DFT results

## Co₃Zn(110) surface (space group P4/mmm, #123), 7.1 Å thick
DFT (PBEsol) results
surface energy per unit area: 2.42 J m-2

## Mg₁₁PbGe₁₂O₃₆ (space group C2, #5)
HSE06 hybrid DFT results
calculated maximum gap around the Fermi energy: 2.999 eV
calculated energy gap between occupied and unoccupied states: 2.999 eV

## Ca₂Zn₇Al (space group P4̄m2, #115), neutral vacant zinc site (site 3 of 5), 30-atom supercell, referenced to the pure elements
DFT (PBEsol) results
ΔEf: 1.38 eV

## RuNi₂Al₃ (space group P3̄m1, #164), silicon on the aluminum site (next to 6 Ni and 2 Ru), site fraction 1/18
r2SCAN meta-GGA results
DOS near EF (about ±0.4 eV): 0.493 states/eV per atom

## Y₂Ni₄Ge₃Si (space group P4̄m2, #115), neutral vacant nickel site (site 1 of 3), calculated in a cell of 30 atoms
DFT (PBEsol) results
DOS near EF (about ±0.4 eV): 0.522 states/eV per atom

## Cs₂CaI₄(100) surface (space group I4/mmm, #139), 15.1 Å thick
r2SCAN+D3(BJ) results
ionisation energy: 5.67 eV

## Hf2TiS5Se, Sb substituting for Hf (next to 6 S) in a sheet, 16.7% Sb
sX-LDA results
remark: doubtful
total magnetic moment per cell: 1 μB

## YPdGa₂ (space group Cmcm, #63), neutral palladium-on-yttrium antisite defect, 32-atom supercell, referenced to the pure elements
r2SCAN meta-GGA results
ΔEf: 2.40 eV

## K₂AgAuC₄ (space group Pmmm, #47)
SevenNet-0 (machine-learned potential) results
mean atomic volume: 26.1 Å^3/atom

## HgZn₂SSe₂ (space group Imm2, #44)
HSE06 hybrid DFT results
calculated smallest direct gap: 1.377 eV

## Cu₇Al₃ (space group C2/m, #12)
DFT-LDA results
DOS near EF (about ±0.2 eV): 0.255 states/eV per atom

## Pt₂Te (space group P6₃/mmc, #194)
SCAN+rVV10 results
remark: doubtful: it includes the strain energy of another functional's geometry
formation enthalpy: -0.30 eV atom⁻¹

## NiSeS (space group R-3m), sheet, 1 layer
rVV10 results
WF: 5.10 eV

## BeZn₂Hg₂Te₅ (space group P1, #1)
DFT-LDA results
remark: doubtful: it includes the strain energy of another functional's geometry
ΔH_mix relative to BeZn₄Te₅ (I4̄) and BeHg₄Te₅ (I4̄): 4.065 meV atom⁻¹

## MgPd₇Sb₂As₂ (space group C2/m, #12)
v2-sregTM results
calculated VBM–CBM gap: 0.00 eV

## Cs2Li2ThSe4 (space group C2/m), neutral Se vacancy (4-fold site), 27-atom cell
HSE06 hybrid DFT results
calculated maximum gap around the Fermi energy: 2.446 eV
calculated energy gap between occupied and unoccupied states: 0.196 eV
total magnetic moment per cell: 0.000 μB
maximum site-projected spin moment: 0.002 μB

## HfWSi, slab model of the (100) surface, roughly 10 Å in thickness, outermost Hf sites occupied by Zr
r2SCAN meta-GGA results
calculated VBM–CBM gap: 0.00 eV

## Cu₄SnSiSe₂Te₄ (space group Cm, #8)
SCAN results
remark: doubtful: it includes the strain energy of another functional's geometry
ΔH_mix relative to Cu₂SiSeTe₂ (Cmc21) and Cu₂SnSeTe₂ (Cmc21): 2.150 meV atom⁻¹

## YPdZn (space group P31m, #157), hafnium on the yttrium site, site fraction 1/9
PET-OMat-S (machine-learned potential) results
energy of substitution: 0.80 eV

## arsenic tritelluride (space group P1̄, #2), phosphorus on the tellurium site (6-fold site), site fraction 1/21
r2SCAN+D3(BJ) results
energy of substitution: 0.79 eV

## Co₂AlSi₂ (space group P3̄m1, #164), molybdenum on the cobalt site, 5.56% Mo-doped
r2SCAN meta-GGA results
DOS near EF (about ±0.4 eV): 0.369 states/eV per atom

## CuSn₂(100) surface (space group Pnma, #62), 10.7 Å thick
r2SCAN meta-GGA results
surface energy per unit area: 0.56 J m-2

## TiMo₃W₂PtAl (space group Pm, #6)
MACE-MPA-0 (machine-learned potential) results
Voigt–Reuss–Hill shear modulus: 104.2 GPa
Young's modulus (Voigt–Reuss–Hill average): 275.5 GPa
Γ-point frequency of the computational cell's topmost phonon branch: 322.6 cm⁻¹
ΔH_mix relative to TiMo₅PtAl (Pmm2) and TiW₅PtAl (Pmm2): 1.827 meV atom⁻¹
Poisson's ratio (Hill): 0.322
polycrystalline P-wave velocity: 5.693 km/s

## Nb2Al3 (space group C2/m), (100) surface, 6.9 Å film
DFT (PBEsol) results
surface energy per unit area: 1.95 J m-2